DFT results

| Formula | Space group | System | experiment | Functional | Remark | IP [eV] |
|---|---|---|---|---|---|---|
| Hg$_{2}$Se$_{3}$Te$_{2}$Zn$_{3}$ (11$\bar{2}$0) | #160 | 8.5-Å-thick slab | - | DFT-PBEsol | - | 5.31 |
| F$_{2}$OPt | - | selenium atom occupying a fluorine lattice site (2-fold site) in a sheet, substituted fraction x = 1/16 | - | DFT (r2SCAN) | doubtful | 7.76 |
| AlBNP (11$\bar{2}$0) | #156 | 7.9-Å-thick slab | - | hybrid DFT (HSE06) | - | 5.63 |
| O$_{3}$Sr$_{2}$Zn (001) | #15 | 17.7-Å-thick slab | - | hybrid DFT (HSE06) | - | 5.38 |
| K2TlVSe4 | I-42m | (001) surface, 7.6 Å film | - | hybrid DFT (HSE06) | - | 6.00 |
| SbScTe (001) | #62 | 14.5-Å-thick slab | - | BEEF-vdW | - | 4.80 |
| O$_{2}$Te (010) | #46 | 13.1-Å-thick slab | - | hybrid DFT (HSE06) | - | 7.66 |
| Pb$_{3}$S$_{4}$Sn (010) | #11 | 6.2-Å-thick slab | - | DFT-PBEsol | - | 4.27 |
| MgTiN2 | R-3m | (10-10) surface, 3.5 Å film | - | N12-SX | - | 4.33 |
| AlIn$_{3}$Sb$_{4}$ (11$\bar{2}$0) | #156 | 11.3-Å-thick slab | - | DFT (r2SCAN) | - | 4.96 |
| TiSiC2 | P3m1 | (11-20) surface, 4.9 Å film | - | WC | - | 3.96 |
| InN$_{2}$Sc (010) | #26 | 18.3-Å-thick slab | - | DFT (r2SCAN) | - | 5.32 |
| Ge2SeTe | Pmc21 | sheet, 2 layers | - | hybrid DFT (HSE06) | doubtful: the cells may differ in a second way, such as a distortion that only some of them made, so their differences needn't come from the stated change | 4.34 |
| CdZnSSe | Pmn21 | (110) surface, 14.0 Å film | - | PBEsol+D3 | - | 5.78 |
| Se$_{2}$Ti | - | nanosheet | - | hybrid DFT (HSE06) | - | 5.36 |
| Fr4HfTe4 | I-42m | (110) surface, 21.9 Å film | - | DFT-PBEsol | - | 4.02 |
| Bi$_{5}$S$_{2}$SbTe$_{7}$ | #8 | nanosheet, 1 monolayer | - | r2SCAN+rVV10 | - | 5.64 |
| Ge$_{3}$S$_{2}$Se$_{2}$Sn (11$\bar{2}$0) | #160 | 7.8-Å-thick slab | - | DFT (LDA) | - | 4.90 |
| Mg$_{2}$SeTe (10$\bar{1}$0) | #166 | 10.4-Å-thick slab | - | MS0 | - | 4.41 |
| ScBiO4 | P2/c | (001) surface, 8.0 Å film | - | DFT-PBEsol | - | 6.91 |
| CdMgO$_{2}$ (001) | #59 | 12.8-Å-thick slab | - | HISS | - | 5.80 |
| InN$_{4}$Sc$_{3}$ (001) | #59 | 12.7-Å-thick slab | - | r2SCAN+D3(BJ)-ATM+SOC | - | 4.51 |
| AmF$_{2}$O$_{2}$Rb (11$\bar{2}$0) | #166 | 4.2-Å-thick slab | - | DFT-PBEsol | - | 3.57 |
| CSi (010) | #8 | 4.4-Å-thick slab | CSi (cubic, F-43m): ionisation energy 7 eV (photoemission threshold) | WC | - | 4.92 |
| CuInS2 | R3m | (11-20) surface, 5.8 Å film | CuInS2 (I-42d): ionisation energy 5.05 eV | N12-SX | - | 5.22 |
| K2AgAuTe2 | P-6m2 | (11-20) surface, 4.7 Å film | - | DFT-PBEsol | - | 3.97 |
| FrNa2Bi | - | (010) film, about 8 Å thick (on the ordered crystal's own axes), with Li for the outermost Na | - | DFT-PBEsol | - | 3.28 |
| KLiO (010) | #64 | 9.5-Å-thick slab | - | DFT-PBEsol | - | 3.87 |
| Hf2Pt2S3Se5 | - | sheet | - | WC | doubtful | 5.50 |
| AsCs$_{2}$F$_{5}$ (100) | #107 | 13.2-Å-thick slab | - | DFT-PBEsol | - | 6.19 |
| PtSe$_{6}$Sn$_{2}$ | #12 | nanosheet, 1 monolayer | - | r2SCAN+rVV10 | - | 5.96 |
| BiSbSe$_{5}$Sn$_{2}$ (010) | #8 | 8.8-Å-thick slab | - | hybrid DFT (HSE06) | - | 4.87 |